formula, space group, case, theory, calculated band gap [eV]
TlSe-type GaInSe2, -, 2 GPa, r2SCAN, 0.00
AuCl3, "P21/c, monoclinic", "biaxially strained by +3% in the (001) plane, cell otherwise fixed", HSE06@PBE, 2.55